Calculated properties

With rev-vdW-DF2, we obtain for Al(CH3)3* on RuAl(100) (Al-terminated) with 13.0 F per nm² pre-adsorbed (supercell area of 1.07 nm²) (remark: this method missed its lab check on clean surfaces; the surface itself rearranges; the layer rearranges into a higher form than its reference, and a lower one may exist; it binds differently on the clean surface) a change in adsorption energy from the clean surface (positive if weaker) of 0.33 eV.
With PBEsol on HSE06 geometries, we obtain for Ga-site Li complexed with Ga-site Al (Li(Ga)–Al(Ga)) in β-gallium oxide (charge -1, spin 1/2, on the Ga site with 4 O at a mean 1.84 Å and the Ga site with 6 O at a mean 2.00 Å, about C1 symmetry, nucleus: Al with 6 O at 1.78 to 2.05 Å, part of the defect, 4.31 Å from the atom with the most spin) a quadrupole coupling eQVzz/h of ²⁷Al of -7.29 MHz and a net spin on the atom (in its Voronoi cell) of 0.000 electrons.
With HSE06 on r²SCAN geometries, we obtain for a Zn atom (neighbours O at 1.97, 2.00 and 2.02 Å; nearest metal Zn at 2.72 Å; 1.91 Å from the defect) with the most spin in its sphere at an O vacancy with one H 2.1 Å away (charge 0; as H on metal; the missing O was bonded to 4 Zn; the metals nearest to the vacant site are Zn at 1.9 Å, Zn at 2.0 Å, Zn at 2.1 Å, Zn at 2.4 Å and Zn at 2.7 Å) in amorphous In-Zn mixed oxide with a molar In-to-Zn ratio of 1:5 (remark: a learned potential made the glass; it may ionize in a larger cell; this form is never the stable one in HSE06) a net s spin on the atom (in its PAW sphere) of 0.072 electrons, a net p spin on the atom (in its PAW sphere) of 0.051 electrons and a net d spin on the atom (in its PAW sphere) of 0.000 electrons.
With a mean-field microkinetic model on r²SCAN+rVV10//rev-vdW-DF2 (worse than guessing on published processes), we obtain for thermal ALD of Ir on Ir(111) from Ir(cod)Cp, then O2, then CH3OH (doses: 10 Pa for 2 s then 100 Pa for 10 s then 100 Pa for 10 s, with 5 s purges, cod: 1,5-cyclooctadiene) (remark: this model missed its lab check; the model has no sink for the precursor's carbon, so any that stays limits growth; no growth of Ir, with solid C favoured; that may be false, as this functional puts deposition too far uphill) a net Ir growth per cycle (100 °C) of 0.00 atoms/nm² and a net Ir growth per cycle (200 °C) of 0.00 atoms/nm².